Computed values

Compound; Symmetry; System; Theory; Remark; Result
rutile SnO2; P42/mnm; Mo on Sn's site, charge +2, no free-carrier scattering, 1e20 defects/cm³, 300 K, relaxation-time approximation; PBEsol (partly with r2SCAN force constants) + T-matrix and Boltzmann transport; "the same calculation in r2SCAN missed its lab check on dopants that give free carriers; the defect's scattering is probably a little low; the change in the bonds probably reaches beyond the atoms calculated"; "phonon frequency (below which 50% of the heat is carried) 2.7 THz; phonon mean free path (below which 50% of the heat is carried) 54 nm"
H-saturated Si(100)-2×1 (two H per dimer, one on each Si); -; band of the Si-H stretch of SiH bonded to three Si (2 modes per cell) at the reacting site after the step Si-H* + RuCp2 → Si-Ru(C5H5)* + CpH, computational cell 1.2 nm² in area; rev-vdW-DF2; the product may have lower forms; mean length of the stretching bonds 1.509 Å
amorphous SiOCN with 11% H (modelled as Si40O40N18C10H14); -; reaction Si-N + H2O → Si-OH + H-N of one molecule with one Si-N bond, lowest found in a search over such bonds; PBE0-D3(BJ) on r2SCAN+rVV10 geometries; "barely checked against measurements; the glass is a bond-switching model; probably about 0.2 eV too low, to judge by coupled cluster on molecules; the attacked bond doesn't fully break"; transition-state energy (relative to the free gas and the empty glass) 0.21 eV
formation of neutral [Zn(C2O4)(H2O)4] and H⁺ from the [Zn(C2HO4)(H2O)4]⁺ cation in water; -; ligand, in any protonation state: oxalate; LC-ωPBE-D3(BJ)/SMD//B3LYP-D4 with no outer waters and a literature proton hydration energy; "the same calculation in ωB97M-V/SMD missed its lab check; the method's mean absolute error on like measurements is 4.1 log units"; pKa at 25 °C 0.9
reaction 1/2 [NiCl2]2(g) + 3 SiH4(g) → NiSi2(s) + SiCl2(g) + 6 H2(g); -; -; rev-vdW-DF2; this method missed its lab check, putting depositions too far uphill; "electronic reaction energy -2.52 eV; reaction free energy with each gas at 1 bar (200 °C) -4.42 eV; reaction free energy with each gas at 1 bar (300 °C) -4.76 eV; reaction free energy with each gas at 1 bar (400 °C) -5.13 eV"
WO3; P21/c; interstitial Ti, with the pure elements as reservoirs; r2SCAN with HSE06 band edges; "a lower state may be missing; not checked against measurements"; "formation energy with Fermi level in mid gap -8.92 eV; most stable charge with Fermi level in mid gap 4 e"
amorphous In-Ga oxide (In:Ga = 3:1); -; "O atom (bonded to 3 In and 1 Ga; 3.98 Å from the defect) at interstitial H (charge -1; as a hydroxyl; nearest metals In at 2.6 Å, Ga at 2.6 Å, In at 2.8 Å, In at 2.8 Å and In at 3.1 Å)"; r2SCAN; "such values missed their lab check; a learned potential made the glass; it may ionize in a larger cell; metals trap two of the electrons, and in HSE06 such forms are almost never as stable as charge +1; includes a lasting rearrangement of the glass"; "quadrupole coupling C_Q of ¹⁷O 3.86 MHz; field-gradient asymmetry η 0.53"
MgO; Fm-3m; As on Mg's site, charge +3; PBEsol; -; "distance from As to O (the 6 nearest O) 1.88 Å; stretching force constant between As and O (the 6 nearest O) 6.0 eV/Å²"